1. elpasolite-type K2NaGaF6 (Fm-3m): r2SCAN compression modulus 53 GPa [experiment: bulk modulus 51.3 GPa]
2. zinc indate (ZnIn2O4) (P4122): r2SCAN compression modulus 164 GPa
3. GePdY2 (P21/m): r2SCAN compression modulus 86 GPa
4. barium germanate (BaGeO3) (P-1): r2SCAN compression modulus 58 GPa